First-principles data

Calculations on hydrolysis of the Si–O bond in the SiO₂ cluster model Si(OH)₂F-OSiH₃ by H2O in aqueous solution (without additional explicit water molecules, etchant 1 mol L⁻¹, associative route) with PBE0-D3(BJ)/SMD//B3LYP-D4 (remark: this method missed its lab check; the change with temperature is unreliable) yield a log10 of the per-bond transition state theory rate in s⁻¹ at 80 °C in pure H2O of -6.1 and a log10 of the per-bond transition state theory rate in s⁻¹ at 160 °C in pure H2O of -3.5. Calculations on the aqueous cleavage of the Si-C bond of SiF3-C6H5 (a cluster model of a low-k film, as made or after a plasma) by OH⁻ (3 further explicit waters, etchant at 1 mol/L, associative path) with PBE0-D3(BJ)/SMD//B3LYP-D4 (remark: this method missed its lab check; the change with temperature is unreliable) yield a per-bond log10 TST rate (rate in s⁻¹) for 1 M etchant at T = 80 °C of -6.1. With r2SCAN-D4/SMD//B3LYP-D4, we obtain for Si(NHSiH₃)₃-NH₂ + HO₂⁻ (O-O intact) in aqueous solution, Si-N bond cleavage (silicon nitride cluster model) (associative pathway, 3 additional explicit waters, etchant concentration 1 mol/L) (remark: this method missed its lab check; the change with temperature is unreliable; ωB97M-V's Si-N barriers are far below those from measured etch rates) a per-bond log10 TST rate (rate in s⁻¹) for 1 M etchant at T = 80 °C of 5.9. Calculations on the breaking of the Si-O bond in a cluster model of SiO₂, SiF₃-OSi(OH)₃, on reaction with H₃PO₄ in the aqueous phase (associative pathway, 2 additional explicit waters, etchant concentration 1 mol/L) with r2SCAN-D4/SMD//B3LYP-D4 (remark: this method missed its lab check; the change with temperature is unreliable; a lower path may exist) yield a per-bond log10 TST rate (rate in s⁻¹) for 1 M etchant at T = 80 °C of 5.5 and a per-bond log10 TST rate (rate in s⁻¹) for 1 M etchant at T = 160 °C of 4.7.